{"compound": "ScZrAl2", "space_group": "P4/mmm", "method": "r²SCAN", "first-neighbor distance r(Zr–Al) [angstrom]": 2.99, "first-neighbor distance r(Sc–Al) [angstrom]": 3.01}
{"compound": "FrVOCl4", "space_group": "C2", "method": "r2SCAN+U+rVV10", "first-neighbor distance r(V–O) [angstrom]": 1.57, "first-neighbor distance r(V–Cl) [angstrom]": 2.25, "first-neighbor distance r(Fr–O) [angstrom]": 3.54}